First-principles data

With r²SCAN+rVV10, we obtain for C₁₄H₁₃BrHgI₂N₄ [P1̄] an average QTAIM charge of Hg of 0.65 e, an average QTAIM charge of C of 0.31 e, an average QTAIM charge of N of -1.31 e, an average QTAIM charge of H of 0.10 e, an average QTAIM charge of I of -0.41 e and an average QTAIM charge of Br of -0.09 e.

Calculations on RaPb3F8 [I4/mmm] with DFT-r2SCAN yield a theoretical electronic band gap of 4.8 eV.